Computed values

r²SCAN gives orthorhombic CaLaGaO4 in #62 an elastic constant (C11) of 151 GPa, an elastic constant (C12) of 91.7 GPa, an elastic constant (C13) of 80.1 GPa, an elastic constant (C22) of 176 GPa, an elastic constant (C23) of 90.8 GPa and an elastic constant (C33) of 185 GPa.
r²SCAN gives orthorhombic Y2RhIrGa in #44 an energy of formation of -0.94 eV/atom.
r²SCAN gives NaBaSc(BO3)2 in R-3 an electron density of states mass of 2.2 m_e, an effective density of conduction states at 300 K of 7.9e+19 per cm³, a distance to the next conduction band of 0.47 eV, a hole mass of 2.1 m_e, a hole density of states mass of 2.7 m_e and an effective density of valence states at 300 K of 1.1e+20 per cm³.
r²SCAN predicts that orthorhombic YNiSn4 in #65 has a states at the Fermi level of 0.37 per eV per atom.
r²SCAN predicts that hexagonal Sc4InC2Bi in #187 has a states at the Fermi level per eV per atom of its element (Sc 3d) of 0.54, a states at the Fermi level per eV per atom of its element (In 5s) of 0.057, a states at the Fermi level per eV per atom of its element (In 5p) of 0.32, a states at the Fermi level per eV per atom of its element (C 2p) of 0.019, a states at the Fermi level per eV per atom of its element (Bi 6s) of 0.014 and a states at the Fermi level per eV per atom of its element (Bi 6p) of 0.28.
r²SCAN gives orthorhombic Ba2NbMoN5 in #36 an electron mass (along a) of 0.44 m_e, an electron mass (along c) of 6.4 m_e and an electron mass (along b) of 15 m_e.
r²SCAN predicts that tetragonal Sr2Au4GaSn3 in #115 has a resistivity times mean free path along worst axis of 21.0 ×10⁻¹⁶ Ω m².
r2SCAN+rVV10 gives tetragonal La5InTe4 in #87 an elastic constant (C16) of 23.3 GPa.